## NaMgTiTaO6 [#146]
GGA-PBEsol results
shear modulus: 78 GPa
Young's modulus: 200 GPa

## Ir2FeGa [#225]
r²SCAN results
volume: 13.7 Å³ per atom